crystal & symmetry & system & theory & remark & result \\
\hline
CaCo$_2$GeP & No. 107 & - & OFR2 & doubtful: it includes the strain energy of another functional's geometry & E$_f$ -0.7 eV per atom \\
ordered TiGa$_{0.5}$Al$_{1.5}$ & No. 166 & - & PET-MAD-S 1.6 (machine-learned potential) & - & E$_f$ -0.4 eV per atom \\
scheelite-type LuVO$_4$ & No. 88 & +2.4% isotropic strain within the (110) plane & r²SCAN-L & - & energy relative to the unstrained structure 9.012 meV/atom; average in-plane stress (tensile positive) 5.608 GPa \\
OsTlOCl$_4$ & No. 12 & +2% isotropic strain within the (100) plane & HSE06 & - & calculated E$_g$ 0.0 eV \\